First-principles data

Ti-for-Si substitution at the (101) twin interface in TiSi2 with the C54 structure, substituting for Si 2.1 Å from the boundary plane, one antisite atom per 0.80 nm², with a the shortest axis and c the longest by r2SCAN (remark: not checked against measurements) -> segregation energy relative to a substitutional site in bulk TiSi2 (negative = favorable segregation) -0.12 eV